crystal & symmetry & theory & remark & result & measured \\
\hline
NaZn2AlS4 & Pmn21 & DD-r2SCANH with spin-orbit coupling & - & calculated band gap 4.67 eV & - \\
monoclinic RhPbTe(100) slab & P2$_1$/c & r2SCAN & - & work function 3.92 eV & - \\
trigonal InSiTe$_3$ & P$\bar{3}$1m & r2SCAN & - & calculated Kane energy of the transition across the least direct gap 0.14 eV & - \\
monoclinic Be$_2$MgSe$_3$ & Cc & r2SCAN & - & lattice thermal conductivity in its best direction at 300 K by the Boltzmann equation in r2SCAN 20.05 W/(m K) & - \\
orthorhombic AlHo$_3$S$_6$ & Cmc2$_1$ & r2SCAN+rVV10 & 4f levels left out & calculated band gap 2.62 eV & - \\
stannite-type ZnCu$_2$SiS$_4$ & - & r2SCANh & - & energy of formation -0.72 eV per atom & - \\
rhombohedral HfSBr & R3m & r2SCAN+rVV10 & - & contrast of the reflectance between polarisations at 633 nm 7 points & - \\
monoclinic Ga$_2$InSb$_3$(010) slab & Cc & r2SCAN+rVV10 & - & surface energy 0.63 J/m² & - \\
MgTi4N5 & I4/m & r2SCAN & - & energy of formation -1.81 eV per atom & - \\
ZrSnSe4 & Imm2 & rev-vdW-DF2 & - & energy of formation -0.85 eV per atom & - \\
tetragonal BeCaSe$_2$ & I$\bar{4}$2d & HSE06 & - & calculated least direct gap 3.28 eV; calculated band gap with spin-orbit coupling 3.25 eV & - \\
monoclinic Zr$_5$HfC$_4$ & C2/m & r2SCAN & - & volume 15.5 Å³ per atom & - \\
Cu2ZnGeTe4 & I-4 & r2SCAN & - & density 5.92 g/cm³; energy above competing phases 9 meV/atom; cohesive energy 3.01 eV/atom; states at Fermi level 0.01 per eV per atom & Cu2ZnGeTe4 (stannite, I-42m): density = 6.067 g/cm³ (300 K, X-ray) \\
scheelite ZrGeO$_4$ & - & HSE06 & - & calculated least direct gap 5.98 eV; calculated band gap with spin-orbit coupling 5.82 eV; density 6.07 g/cm³; energy above competing phases -15 meV/atom & - \\
orthorhombic Ni$_3$As$_2$O$_8$ & - & r2SCAN+U & without scattering by spins & lattice thermal conductivity along a at 300 K by the Boltzmann equation in r2SCAN+U 14.89 W/(m K); lattice thermal conductivity along b at 300 K by the Boltzmann equation in r2SCAN+U 12.98 W/(m K); lattice thermal conductivity along c at 300 K by the Boltzmann equation in r2SCAN+U 16.61 W/(m K); lattice thermal conductivity in its best direction at 300 K by the Boltzmann equation in r2SCAN+U 16.61 W/(m K); mean lattice thermal conductivity with one isotope of each element at 300 K by the Boltzmann equation in r2SCAN+U 14.97 W/(m K) & - \\
monoclinic Sn$_3$Ca$_2$O$_8$ & C2/m & an optimally tuned hybrid (PBE-based) & - & tuned share of exact exchange at short range 26.5 %; spread of the Wannier function that it's tuned on 0.97 Å² & - \\